Computed values

| crystal | symmetry | theory | remark | alloy formation enthalpy from the Cm parent compounds Ge2BiSbTe5 and Ge2BiSbSe5 [meV/atom] |
|---|---|---|---|---|
| Ge2BiSbTeSe4 | Cm, no. 8 | LDA | doubtful: the cell and its end members may not have kept one structure | 12.28 |